- rock-salt tin telluride: DFT-PBEsol bulk elastic modulus 47 GPa [experiment: bulk modulus = 43.5 GPa (cubic, 300 K)]
- chalcopyrite lithium indium telluride (space group I-42d, #122), (001) plane strained biaxially by +3%: LAK computed lowest direct bandgap 1.984 eV [experiment: unstrained LiInTe2 (chalcopyrite, I-42d): band gap = 1.46 eV]
- tetragonal In3O4Cl (space group P4/mmm, #123): MACE-MPA-0 (machine-learned potential) average volume per atom 15 Å3/atom
- rhombohedral ordered Si0.5Sn0.5 (space group R3m, #160), (0001) plane strained biaxially by -3%: PET-OMat-S (machine-learned potential) average volume per atom 27 Å3/atom